Formula & Space group & Functional & Result \\
\hline
Ba$_3$Pt$_2$Au$_4$ intermetallic & C2/m & DFT-r2SCAN & ε$_2$ at 3 eV excluding the intraband (Drude) term 11; ε$_2$ at 5 eV excluding the intraband (Drude) term 5.0 \\
Ti$_8$C$_3$N & P6$_3$mc & DFT-r2SCAN & ε$_2$ at 3 eV excluding the intraband (Drude) term 11; ε$_2$ at 5 eV excluding the intraband (Drude) term 9.5 \\
TaVWMo intermetallic & F$\bar{4}$3m & DFT-r2SCAN & ε$_2$ at 0.5 eV excluding the intraband (Drude) term 59; ε$_2$ at 0.75 eV excluding the intraband (Drude) term 27; ε$_2$ at 1 eV excluding the intraband (Drude) term 24; ε$_2$ at 1.25 eV excluding the intraband (Drude) term 27; ε$_2$ at 1.5 eV excluding the intraband (Drude) term 24; ε$_2$ at 2 eV excluding the intraband (Drude) term 22 \\
magnesium copper silicide (Mg$_2$Cu$_3$Si) & P6$_3$/mmc & DFT-r2SCAN & ε$_2$ at 3 eV excluding the intraband (Drude) term 13; ε$_2$ at 5 eV excluding the intraband (Drude) term 5.6 \\
Sc2Pt3AuSi4 & P-4m2 & DFT-r2SCAN & ε$_2$ at 0.5 eV excluding the intraband (Drude) term 39; ε$_2$ at 0.75 eV excluding the intraband (Drude) term 25; ε$_2$ at 1 eV excluding the intraband (Drude) term 19; ε$_2$ at 1.25 eV excluding the intraband (Drude) term 20; ε$_2$ at 1.5 eV excluding the intraband (Drude) term 16; ε$_2$ at 2 eV excluding the intraband (Drude) term 14 \\
Mg5Ga5Sn & P-6m2 & DFT-r2SCAN & ε$_2$ at 3 eV excluding the intraband (Drude) term 12; ε$_2$ at 5 eV excluding the intraband (Drude) term 2.2 \\
In6RhNiBa2 & R-3m & DFT-r2SCAN & ε$_2$ at 3 eV excluding the intraband (Drude) term 13; ε$_2$ at 5 eV excluding the intraband (Drude) term 4.6 \\
Zr$_2$Zn$_3$ intermetallic & P4/mbm & DFT-r2SCAN & ε$_2$ at 3 eV excluding the intraband (Drude) term 11; ε$_2$ at 5 eV excluding the intraband (Drude) term 8.8 \\
Sc$_3$NiPt$_2$In$_3$ intermetallic & P$\bar{6}$2m & DFT-r2SCAN & ε$_2$ at 3 eV excluding the intraband (Drude) term 13; ε$_2$ at 5 eV excluding the intraband (Drude) term 8.4 \\
Ca$_2$Pd$_3$PtGa$_4$ intermetallic & P$\bar{4}$m2 & DFT-r2SCAN & ε$_2$ at 0.5 eV excluding the intraband (Drude) term 114; ε$_2$ at 0.75 eV excluding the intraband (Drude) term 55; ε$_2$ at 1 eV excluding the intraband (Drude) term 37; ε$_2$ at 1.25 eV excluding the intraband (Drude) term 28; ε$_2$ at 1.5 eV excluding the intraband (Drude) term 23; ε$_2$ at 2 eV excluding the intraband (Drude) term 12 \\
Ti$_4$RhZn intermetallic & P4/mmm & DFT-r2SCAN & ε$_2$ at 0.5 eV excluding the intraband (Drude) term 39; ε$_2$ at 0.75 eV excluding the intraband (Drude) term 45; ε$_2$ at 1 eV excluding the intraband (Drude) term 35; ε$_2$ at 1.25 eV excluding the intraband (Drude) term 32; ε$_2$ at 1.5 eV excluding the intraband (Drude) term 28; ε$_2$ at 2 eV excluding the intraband (Drude) term 31 \\
magnesium cobalt boride (MgCo$_2$B$_2$) & Fddd & DFT-r2SCAN & ε$_2$ at 0.5 eV excluding the intraband (Drude) term 71; ε$_2$ at 0.75 eV excluding the intraband (Drude) term 20; ε$_2$ at 1 eV excluding the intraband (Drude) term 18; ε$_2$ at 1.25 eV excluding the intraband (Drude) term 30; ε$_2$ at 1.5 eV excluding the intraband (Drude) term 27; ε$_2$ at 2 eV excluding the intraband (Drude) term 15 \\
Ag2SnBi & Pbcm & r2SCAN+rVV10 & ε$_2$ at 0.5 eV excluding the intraband (Drude) term 142; ε$_2$ at 0.75 eV excluding the intraband (Drude) term 86; ε$_2$ at 1 eV excluding the intraband (Drude) term 53; ε$_2$ at 1.25 eV excluding the intraband (Drude) term 36; ε$_2$ at 1.5 eV excluding the intraband (Drude) term 27; ε$_2$ at 2 eV excluding the intraband (Drude) term 16 \\
YAg2Ga2 & P4/nmm & DFT-r2SCAN & ε$_2$ at 3 eV excluding the intraband (Drude) term 11; ε$_2$ at 5 eV excluding the intraband (Drude) term 5.9 \\
Li$_2$PtAl intermetallic & F$\bar{4}$3m & DFT-r2SCAN & ε$_2$ at 3 eV excluding the intraband (Drude) term 3.4; ε$_2$ at 5 eV excluding the intraband (Drude) term 5.0 \\
BaMgAgSn$_2$ intermetallic & I$\bar{4}$m2 & DFT-r2SCAN & ε$_2$ at 0.5 eV excluding the intraband (Drude) term 9.3; ε$_2$ at 0.75 eV excluding the intraband (Drude) term 15; ε$_2$ at 1 eV excluding the intraband (Drude) term 9.8; ε$_2$ at 1.25 eV excluding the intraband (Drude) term 19; ε$_2$ at 1.5 eV excluding the intraband (Drude) term 19; ε$_2$ at 2 eV excluding the intraband (Drude) term 15 \\
Ba3Ga5 & Cmcm & DFT-r2SCAN & ε$_2$ at 0.5 eV excluding the intraband (Drude) term 27; ε$_2$ at 0.75 eV excluding the intraband (Drude) term 26; ε$_2$ at 1 eV excluding the intraband (Drude) term 21; ε$_2$ at 1.25 eV excluding the intraband (Drude) term 18; ε$_2$ at 1.5 eV excluding the intraband (Drude) term 18; ε$_2$ at 2 eV excluding the intraband (Drude) term 16 \\
CoPt intermetallic & I4$_1$/amd & DFT-r2SCAN & ε$_2$ at 0.5 eV excluding the intraband (Drude) term 78; ε$_2$ at 0.75 eV excluding the intraband (Drude) term 52; ε$_2$ at 1 eV excluding the intraband (Drude) term 41; ε$_2$ at 1.25 eV excluding the intraband (Drude) term 36; ε$_2$ at 1.5 eV excluding the intraband (Drude) term 33; ε$_2$ at 2 eV excluding the intraband (Drude) term 28 \\
Sr$_3$Rh$_7$Zn$_2$ intermetallic & R$\bar{3}$m & DFT-r2SCAN & ε$_2$ at 3 eV excluding the intraband (Drude) term 9.2; ε$_2$ at 5 eV excluding the intraband (Drude) term 5.2 \\
LaMg4Zn & P-62m & DFT-r2SCAN & ε$_2$ at 0.5 eV excluding the intraband (Drude) term 91; ε$_2$ at 0.75 eV excluding the intraband (Drude) term 70; ε$_2$ at 1 eV excluding the intraband (Drude) term 52; ε$_2$ at 1.25 eV excluding the intraband (Drude) term 39; ε$_2$ at 1.5 eV excluding the intraband (Drude) term 31; ε$_2$ at 2 eV excluding the intraband (Drude) term 20 \\
TiRh$_5$Zn$_4$ intermetallic & P4/mmm & DFT-r2SCAN & ε$_2$ at 0.5 eV excluding the intraband (Drude) term 66; ε$_2$ at 0.75 eV excluding the intraband (Drude) term 39; ε$_2$ at 1 eV excluding the intraband (Drude) term 26; ε$_2$ at 1.25 eV excluding the intraband (Drude) term 19; ε$_2$ at 1.5 eV excluding the intraband (Drude) term 18; ε$_2$ at 2 eV excluding the intraband (Drude) term 18 \\
Mg2Pd8Sb & Immm & DFT-r2SCAN & ε$_2$ at 0.5 eV excluding the intraband (Drude) term 67; ε$_2$ at 0.75 eV excluding the intraband (Drude) term 49; ε$_2$ at 1 eV excluding the intraband (Drude) term 38; ε$_2$ at 1.25 eV excluding the intraband (Drude) term 32; ε$_2$ at 1.5 eV excluding the intraband (Drude) term 26; ε$_2$ at 2 eV excluding the intraband (Drude) term 16 \\
Ca$_4$In$_5$Ga$_2$ intermetallic & P2/m & DFT-r2SCAN & ε$_2$ at 0.5 eV excluding the intraband (Drude) term 77; ε$_2$ at 0.75 eV excluding the intraband (Drude) term 53; ε$_2$ at 1 eV excluding the intraband (Drude) term 38; ε$_2$ at 1.25 eV excluding the intraband (Drude) term 28; ε$_2$ at 1.5 eV excluding the intraband (Drude) term 21; ε$_2$ at 2 eV excluding the intraband (Drude) term 15 \\
Mg6IrAg5 & Immm & DFT-r2SCAN & ε$_2$ at 3 eV excluding the intraband (Drude) term 6.4; ε$_2$ at 5 eV excluding the intraband (Drude) term 3.8 \\